{"formula": "CoFe2Ni4W", "sg": "P4/mmm, No. 123", "case": "2:2 superlattice", "xc": "LDA", "near-Fermi-level density of states (DOS, window half-width ≈ 0.4 eV) [states/eV per atom]": 1.010, "DOS spin polarization near EF [%]": -27.09, "largest on-site spin moment [μ_B]": 2.522}
{"formula": "CoMoRhTa", "sg": "Pmmm, No. 47", "xc": "v2-sregTM", "near-Fermi-level density of states (DOS, window half-width ≈ 0.4 eV) [states/eV per atom]": 0.872}
{"formula": "CaGe2NiSn", "sg": "I4mm, No. 107", "xc": "PBEsol", "near-Fermi-level density of states (DOS, window half-width ≈ 0.4 eV) [states/eV per atom]": 0.347}
{"formula": "C2NbV", "sg": "Pmmm, No. 47", "case": "3:3 superlattice", "xc": "HISS", "near-Fermi-level density of states (DOS, window half-width ≈ 0.4 eV) [states/eV per atom]": 0.351}
{"formula": "WMoRuRh", "sg": "P4mm", "case": "3 + 3 superlattice", "xc": "TM", "near-Fermi-level density of states (DOS, window half-width ≈ 0.4 eV) [states/eV per atom]": 0.794}
{"formula": "Au2TaWZr4", "sg": "P4/mmm, No. 123", "case": "1:1 superlattice", "xc": "TPSS", "near-Fermi-level density of states (DOS, window half-width ≈ 0.4 eV) [states/eV per atom]": 0.927}
{"formula": "SrGeN", "sg": "P4/nmm", "xc": "r2SCAN", "near-Fermi-level density of states (DOS, window half-width ≈ 0.4 eV) [states/eV per atom]": 0.186, "G_Hill [GPa]": 28.05, "Young's modulus (Voigt–Reuss–Hill average) [GPa]": 74.22, "C11 [GPa]": 95.53, "C12 [GPa]": 53.89, "C13 [GPa]": 27.99}
{"formula": "BaLa2O2", "sg": "I4/mmm, No. 139", "xc": "PBEsol", "near-Fermi-level density of states (DOS, window half-width ≈ 0.4 eV) [states/eV per atom]": 1.026}
{"formula": "Co4CuFe3", "sg": "P4/mmm, No. 123", "xc": "LDA", "near-Fermi-level density of states (DOS, window half-width ≈ 0.4 eV) [states/eV per atom]": 0.821, "DOS spin polarization near EF [%]": -31.83, "largest on-site spin moment [μ_B]": 2.627}
{"formula": "AlAuZn", "sg": "P4/mmm, No. 123", "case": "2:2 superlattice", "xc": "r2SCAN", "near-Fermi-level density of states (DOS, window half-width ≈ 0.4 eV) [states/eV per atom]": 0.318}
{"formula": "Ir2Ni4Al2C", "sg": "P4/mmm", "xc": "PBEsol", "near-Fermi-level density of states (DOS, window half-width ≈ 0.4 eV) [states/eV per atom]": 0.398}
{"formula": "Co6FeGa4Mn", "sg": "Cmmm, No. 65", "case": "1:1 superlattice", "xc": "r2SCAN", "near-Fermi-level density of states (DOS, window half-width ≈ 0.4 eV) [states/eV per atom]": 0.590, "DOS spin polarization near EF [%]": -12.97, "largest on-site spin moment [μ_B]": 3.319}